- periodic bulk crystal of GaF3 (space group R-3c), etch reaction GaF3(s) + 2 CH3SH(g) → GaF(SCH3)2(g) + 2 HF(g): HSE06-D3(BJ)//r2SCAN+rVV10 (remark: only r2SCAN+rVV10 has a lab check's verdict) overall reaction energy, normalized per atom removed 1.99 eV
- antipolar orthorhombic (Pbca) Hf0.5Zr0.5O2 with Cr on 18.8% of the cation sites and compensating vacancies on 4.69% of the O sites, stress-free, one quasi-random Hf13Zr13Cr6O61 cell: r2SCAN+rVV10 ECN of O 3.3, average bond distance of O to its bonded neighbors 2.101 Å